DFT results

1. gas-phase abstraction Ni(tmeda)Cl2 + H → Ni(tmeda)Cl + HCl, tmeda: tetramethylethylenediamine: PBE0-D3(BJ)//ωB97X-D3(BJ) (remark: the same calculation in ωB97M-V missed its lab check on transition metals' reaction enthalpies) heat of reaction ΔH at 298 K -70.2 kJ/mol
2. clean (111) facet of bixbyite-structured In2O3, C atom (in C2H3O2; bonded to 2 O and C) of reacted acetic acid (split into C2H3O2 (on In) and H (on O)), adsorbed at an areal density of 0.56/nm²: HSE06 ΔSCF on r2SCAN+rVV10 geometries (remark: other products may be lower; less sure, as electrons probably drifted into a level that the hole pulls down) C 1s core ionization energy (relative to the vacuum level of the surface with no adsorbate, calibrated using one experimental peak) 294.20 eV
3. [Al(C2H5NO2)(OH)(H2O)4]²⁺ dissolved in water, octahedral, singlet, ligand bound by 1 carboxyl O, protonated at amine N; ligand, in any protonation state: glycinate: B3LYP-D4/C-PCM with 12 explicit outer waters ⟨r(Al–O_carboxyl)⟩ 1.905 Å, ⟨r(Al–OOH)⟩ 1.827 Å, average aluminum–water bond length 1.936 Å, number of hydrogen bonds donated to outer-sphere water molecules 10, number of hydrogen bonds accepted from outer-sphere water molecules 3
4. gas-phase negative ion formation via e⁻ + BiI3 → BiI2⁻ + I: CCSD(T)//ωB97X-D3(BJ) (remark: not checked against measurements) thermochemical threshold Eth(0 K) -0.77 eV
5. hydroxylated α-cristobalite SiO2(101) (single silanols, 4.9 OH/nm²), N atom (in C10H24N3W; bonded to C and W; one of 2 alike) of the adsorbed product of the step O-H* + W(NtBu)2(NMe2)2 → O-W(NtBu)2(NMe2)* + HNMe2, adsorbed at an areal density of 0.61/nm²: PBEsol ΔSCF on r2SCAN+rVV10 geometries (remark: its lab check passed, but had no case like this; the product may have lower forms) N 1s core ionization energy (relative to the vacuum level of the surface with no adsorbate, calibrated using one experimental peak) 402.81 eV
6. H-covered GaN(000-1) surface, reaction Ga(CH3)3(g) + H* → Ga(CH3)2* + CH4(g) (exchange with a surface group; the molecule's C atom bonds to the surface group's H atom, and the rest of the molecule stays on the surface) at a surface N atom, θ(H) = 3/4, in-plane cell area 1.05 nm²: transition-state theory on RPBE//r2SCAN+rVV10 (remark: not checked against measurements) common logarithm of the barrier-crossing frequency per free site, in s⁻¹, from the gas at 1 Torr and 700 °C -4.8, common logarithm of the barrier-crossing frequency per free site, in s⁻¹, from the gas at 1 Torr and 900 °C -3.9, common logarithm of the barrier-crossing frequency per free site, in s⁻¹, from the gas at 1 Torr and 1100 °C -3.3, base-10 logarithm of the rate constant (s⁻¹) at 700 °C, with the adsorbed state as the initial state 7.5, base-10 logarithm of the rate constant (s⁻¹) at 900 °C, with the adsorbed state as the initial state 8.6
7. clean (110) surface of InP following HBr adsorption to a coverage of 2.0 molecules/nm², reaction HBr(g) → HBr(surface, split or whole), lateral cell area of 1.47 nm²: (RPA+rSE)@PBEsol//r2SCAN+rVV10 (remark: r2SCAN+rVV10 missed its lab check on metals) mean reaction energy between zero coverage and this coverage -1.80 eV
8. reaction Mo(PhEt)2* → Mo(cyclo[C(CHCH3)CHCHCHCHCH])(PhEt)* + H* on Mo(110) precovered with 4.6 CN per nm², 1.75 nm² cell, PhEt: ethylbenzene: rev-vdW-DF2 (remark: this method puts whole depositions too far uphill) reaction energy E_rxn, non-interacting separate adsorbates -0.52 eV
9. gas-phase dissociative electron attachment e⁻ + CoCp(CO)2 → CoCp(CO)⁻ + CO: PBE0-D3(BJ)//ωB97X-D3(BJ) (remark: not checked against measurements; the double hybrid and the other functionals disagree) thermochemical threshold Eth(0 K) 0.54 eV
10. SiBr3I* → SiBr2I* + Br* on the Si-terminated TaSi2(10-12) surface: harmonic transition-state theory on RPBE//rev-vdW-DF2 log10 kb (s⁻¹ per site, unit coverages) at 300 °C -1.2, log10 of the reactive sticking probability at 300 °C -12.5
11. unsupported (100) nanosheet comprising 8 cationic layers of t-Hf0.5Zr0.5O2 (P42/nmc), Miller indices referred to a 3.6 × 3.6 × 5.2 Å cell, alternating Hf and Zr planes, 1 O each replaced by 2 F per surface per 37 Å² cell: r2SCAN+rVV10 (remark: not checked against measurements; it may have no barrier to the lower form; only metastable) surface energy γ (mean of both faces, relative to the crystal and free HF and H2O at 0 K) 0.50 J/m², energy with respect to the bulk monoclinic (P21/c) phase and isolated HF and H2O molecules at 0 K 239.9 meV per cation, ΔE above the lowest-energy configuration found for the same film 3 meV per cation, size of the vacuum-level shift from one face to the other 0.00 eV
12. pristine (111) facet of Ag, ordered monolayer of the thiol C2H6S (R-SH → RS* + ½ H2, R = ethyl), molecules packed at 5.56 per nm², 2 to a cell: optB88-vdW on rev-vdW-DF2 geometries (remark: not checked against measurements; noisy by about 0.05 eV) Φ_bare 4.79 eV
13. Cl–Si(100)(2×1) with one Si–Cl bond per dimer atom, surface Si atom (bonded to 3 Si, and to N of the adsorbate; 2.0 Å below the adsorbate-free surface's top heavy atom) beside intact adsorbed imidazole, adsorbed at an areal density of 0.85/nm²: r2SCAN on r2SCAN+rVV10 geometries (remark: a bond of the surface opens) initial-state Bader charge of Si (no core hole) 0.46 e, Bader atomic charge q(Si) in the core-hole final state, hole charge counted -0.46 e
14. amorphous indium gallium zinc oxide with an atomic ratio of In:Ga:Zn = 2:1:1, Ga atom (bonded to 4 O; 2.68 Å from the defect) at an O vacancy holding one H (charge -1; as H on metal; the missing O was bonded to 1 In and 2 Ga; nearest metals Ga at 1.8 Å, In at 2.1 Å, Ga at 2.7 Å, In at 3.2 Å and Zn at 3.3 Å): LAK on r2SCAN geometries (remark: such values missed their lab check; a learned potential made the glass; it may ionize in a larger cell; metals trap two of the electrons, and in HSE06 such forms are almost never as stable as charge +1; includes a lasting rearrangement of the glass) C_Q (e²qQ/h) of ⁷¹Ga 23.9 MHz
15. CHC* → C2* + H* on W(110): harmonic transition-state theory on RPBE//rev-vdW-DF2 log10 k_fwd (s⁻¹) at 200 °C 3.0, log10 k_fwd (s⁻¹) at 300 °C 4.9, log10 k_fwd (s⁻¹) at 400 °C 6.1, log10 kb (s⁻¹ per site, unit coverages) at 300 °C 3.0
16. beryllium-doped TiO2 anatase (1 Be in place of titanium and 1 vacant oxygen site in 12 formula units), stress-free monoclinic cell (Cm), most stable ordering examined, axes of the anatase prototype with a ≤ b, constant-strain values for one domain at 0 K: DFT (PBEsol) (remark: the same calculation in r2SCAN+rVV10 missed its lab check) dielectric constant along a between fields of ±1 MV/cm 48.1, electric-field-induced polarisation in the a direction at 1 MV/cm 4.17 μC/cm², ESD at 1 MV/cm along a 2.06 J/cm³